formula; space group; case; method; result
Nb6WPt; I4/mmm; (100) surface, 4.6 Å film; r2SCAN; surface energy 2.37 J/m²
InAl3AsP3; Pmm2; -; r2SCAN; volume 22.3 Å³ per atom
Co-In compound CoIn₅; I4/mcm; Ni on the Co site, 1 in 4; r2SCAN; "lattice constant a 6.978 Å; lattice constant c 10.76 Å; mean distance from the doped site to its 10 nearest neighbours 2.854 Å; change in volume per atom -0.219 %"
Hf₃PTe₃(010) surface; P2₁/m; 9.6 Å film; r2SCAN; surface energy 1.00 J/m²